First-principles data

cubic NO2 was studied in r2SCAN+D4, where its median optical excitation energy equals 5.792 eV.
Within GAM, Al1 Cu1 S2 [R3m] is found to have a median optical excitation energy of 6.102 eV.
Al3 Ga2 P5 [Cm] (uniaxial strain ∥ [100]: +1.5%, transverse dimensions constant) was studied in r2SCAN, where its median optical excitation energy equals 5.064 eV, its strain energy equals 2.421 meV atom⁻¹ and its applied uniaxial stress (σ > 0 for tension) equals 2.607 GPa.
MgSiO3 post-perovskite [Cmcm] (4.5 GPa) was studied in TASK, where its median optical excitation energy equals 16.69 eV.
Ge2C3 [C2/m] was studied in PBEsol, where its median optical excitation energy equals 5.084 eV.
Within PBEsol, wurtz-stannite Cu2CdSiS4 is found to have a median optical excitation energy of 5.111 eV.
Bi1 Br6 In1 Rb2 [Fm-3m] was studied in PBEsol, where its median optical excitation energy equals 2.140 eV.
Ge1 S1 [P4/nmm] was studied in HSE06, where its median optical excitation energy equals 2.947 eV.
MoO3-II [P2_1/m] (biaxially strained by -1.5% in the (001) plane) was studied in rev-vdW-DF2, where its median optical excitation energy equals 5.145 eV, its strain energy equals 4.510 meV atom⁻¹ and its mean in-plane normal stress in the tension-positive convention equals -3.752 GPa.
Ag2 Ba1 S3 Se1 Si1 [P1] was studied in r2SCAN0, where its median optical excitation energy equals 7.764 eV.
Ca3 F18 Ge1 Sn2 [R32] (constrained to the Sr3Sn2GeF18 lattice) was studied in PBEsol, where its median optical excitation energy equals 12.32 eV.
Within PBEsol, Ag6 O7 Si2 [P2/c] is found to have a median optical excitation energy of 4.491 eV.
Within SCAN, β-SnS [Cmcm] (+0.8% uniaxial strain along [010]) is found to have a median optical excitation energy of 2.804 eV.
Within r2SCAN+D3(BJ), O4 Ru1 [C2/c] (-0.75% [100] uniaxial strain) is found to have a median optical excitation energy of 4.681 eV, a strain energy of 0.154 meV atom⁻¹ and an applied uniaxial stress (σ > 0 for tension) of -0.219 GPa.
3R-AgAlO2 (-1.5% [11-20] uniaxial strain) was studied in HLE16, where its median optical excitation energy equals 6.609 eV.
thortveitite-type Sc2Si2O7 (10 GPa) was studied in G0W0+BSE, where its median optical excitation energy equals 11.15 eV.